V₃Al₂ (C2/c, #15) / r2SCAN / avg. Bader vol. (V): 13.7 Å^3 / avg. Bader vol. (Al): 14.3 Å^3
NiMnO₂F₂ (P2/c, #13) / r2SCAN+U / avg. Bader vol. (Ni): 8.6 Å^3 / avg. Bader vol. (Mn): 6.7 Å^3 / avg. Bader vol. (O): 11.4 Å^3 / avg. Bader vol. (F): 11.3 Å^3
LaSc(AsO4)2 (P-3m1) / r2SCAN / avg. Bader vol. (La): 19.0 Å^3 / avg. Bader vol. (Sc): 8.4 Å^3 / avg. Bader vol. (As): 7.4 Å^3 / avg. Bader vol. (O): 16.2 Å^3
C₈H₅LiO₄ (P2₁/c, #14) / r2SCAN+rVV10 / avg. Bader vol. (Li): 3.1 Å^3 / avg. Bader vol. (H): 4.9 Å^3 / avg. Bader vol. (C): 9.1 Å^3 / avg. Bader vol. (O): 16.4 Å^3